When an O atom (neighbours Ga at 1.87 Å (which has 4 O), In at 2.12 Å (4 O), In at 2.16 Å (5 O); 2.61 Å from the defect) at an O vacancy holding one H (charge +1; as H on metal; the missing O was bonded to 2 In, 1 Ga and 1 Zn; nearest metals Ga at 1.8 Å, In at 2.2 Å, In at 2.3 Å, Zn at 2.4 Å and In at 3.6 Å) in amorphous InGaZnO4 (cooled at 270 K/ps) is calculated with LAK ΔSCF on r²SCAN geometries (remark: not checked against measurements; a learned potential made the glass; without the cell's charged background, about 0.2 eV higher per unit of positive charge), the O 1s chemical shift in binding energy, referenced to the average of all O sites in the defect-free film is 0.60 eV.